Calculated properties

Q: What does PBEsol give for a Co-on-Ga substitution (Co$_{\mathrm{Ga}}$) in monoclinic Ga$_{2}$O$_{3}$ (octahedral Ga site, neutral)?
A: The nearest-neighbor Co–O distance is 1.91 Å, the Co–O stretching force constant for the nearest O atom is 7.2 eV/Å², the Co–O distance (2nd to 4th nearest O atoms) is 1.92 Å, the Co–O stretching force constant for the 2nd to 4th nearest O atoms is 6.4 eV/Å², the distance from Co to each of its 5th through 6th closest O neighbors is 1.96 Å and the bond-stretching force constant k between Co and its 5th through 6th closest O atoms is 4.4 eV/Å².